Calculated properties

ZrPtGa5 (P4/mmm); LDA; mean atomic volume 16.7 Å3/atom